Calculated properties

rhombohedral ordered Sn0.125Si0.875C (R3m, No. 160) by GFN1-xTB (tight binding) → harmonic average of the effective mass of holes over crystal directions 1.232 mₑ
Mg2GeSe6S, freestanding sheet by vdW-DF → harmonic average of the effective mass of holes over crystal directions 0.654 mₑ
orthorhombic Al2Ga2P3As (Amm2, No. 38) by PBEsol → harmonic average of the effective mass of holes over crystal directions 0.238 mₑ
HfSe2, sheet by RPBE → harmonic average of the effective mass of holes over crystal directions 0.191 mₑ
monoclinic SnGe2SiO8 (C2/m, No. 12), -1% equibiaxial strain in (001) by r2SCAN → harmonic average of the effective mass of holes over crystal directions 1.398 mₑ, ΔE vs. the undeformed cell 2.833 meV per atom, mean in-plane stress σ_∥ (positive = tensile) -4.385 GPa
orthorhombic MnRb2Te2 (Ibam, No. 72), sheared by +1.5% between the [001] and [100] axes by PBEsol → harmonic average of the effective mass of holes over crystal directions 0.660 mₑ, largest on-site spin moment 4.068 Bohr magnetons, ΔE vs. the undeformed cell 0.224 meV per atom, shearing stress (τ) 0.130 GPa
Sc4Y3N7 (C2/m) by r²SCAN+D3(BJ) → harmonic average of the effective mass of holes over crystal directions 0.369 mₑ
LaBiSc2O6 (R32) by PBEsol+U → harmonic average of the effective mass of holes over crystal directions 3.836 mₑ
monoclinic Ga2ScPO7 (Cm, No. 8) by PW91 (remark: doubtful) → harmonic average of the effective mass of holes over crystal directions 4.913 mₑ
rhombohedral BiNaO2 (R-3m, No. 166) by WC → harmonic average of the effective mass of holes over crystal directions 2.422 mₑ
tetragonal ZrHfGe2O8 (I-4, No. 82) by PBEsol (remark: doubtful) → harmonic average of the effective mass of holes over crystal directions 1.392 mₑ
monoclinic ordered Cd0.25Zn0.75Te (Cm, No. 8), -2.25% equibiaxial strain in (001) by RPBE → harmonic average of the effective mass of holes over crystal directions 0.195 mₑ, ΔE vs. the undeformed cell 6.732 meV per atom, mean in-plane stress σ_∥ (positive = tensile) -1.467 GPa
trigonal VGaRb4F12 (P-3m1, No. 164), ε_[0001] = +3%, uniaxial by PBEsol (remark: doubtful) → harmonic average of the effective mass of holes over crystal directions 6.285 mₑ
ScCu2InO4 (C2/m), +1.5% uniaxial strain along [001] by PBEsol (remark: doubtful) → harmonic average of the effective mass of holes over crystal directions 3.751 mₑ
monoclinic ScAlO3 (scandium aluminate) (Cm, No. 8), ε_[001] = -1.2%, uniaxial by PBEsol → harmonic average of the effective mass of holes over crystal directions 3.040 mₑ, ΔE vs. the undeformed cell 0.781 meV per atom, axial stress under uniaxial loading (tensile positive) -1.685 GPa
RbCuTiN2 (P-4m2) by PBE → harmonic average of the effective mass of holes over crystal directions 1.470 mₑ
double perovskite BiCuCs2Cl6 (Fm-3m, No. 225), at p = 2 GPa by optB88-vdW → harmonic average of the effective mass of holes over crystal directions 0.432 mₑ
monoclinic Ge2CdZnO4 (Pm, No. 6) by PBE (remark: doubtful) → harmonic average of the effective mass of holes over crystal directions 1.378 mₑ
BaZrO3 (I4/mcm) by PBEsol (remark: doubtful) → harmonic average of the effective mass of holes over crystal directions 1.218 mₑ
O3-sodium cobalt oxide by TASK (remark: doubtful: the result may have an error that comes from the set-up or the analysis) → harmonic average of the effective mass of holes over crystal directions 4.525 mₑ
tetragonal ordered Hf0.75Zr0.25O2 (P-42m, No. 111), +1% equibiaxial strain in (001) by PW91 (remark: doubtful) → harmonic average of the effective mass of holes over crystal directions 1.548 mₑ
trigonal Ti2ZrSr3O9 (P-3m1, No. 164), sheared by +0.75% between the [11-20] and [0001] axes by PBEsol (remark: doubtful) → harmonic average of the effective mass of holes over crystal directions 1.183 mₑ
cubic barium titanate (Pm-3m, No. 221), +3% equibiaxial strain in (001) by WC (remark: doubtful) → harmonic average of the effective mass of holes over crystal directions 1.221 mₑ
trigonal ordered WS0.75Se1.25 (P3m1, No. 156), -2% equibiaxial strain in (0001) by revTPSS → harmonic average of the effective mass of holes over crystal directions 1.040 mₑ